We ran DD-PBE0 on HSE06 geometries on a rhodium substitutional (Rh(Si)) in diamond cubic Si (charge 0, spin 1/2, about C3v symmetry, nucleus: Si with 1 Rh at 2.30 Å and 3 Si at 2.35 to 2.39 Å, 3.9 Å from the atom with the most spin, mean of 3 alike) (remark: sensitive to the k-mesh; the isotropic part lacks core polarization) and found that its isotropic ²⁹Si hyperfine parameter A_iso is -5.72 MHz and its anisotropic part b of the silicon-29 hyperfine interaction (where A∥ = a + 2b) is -2.50 MHz.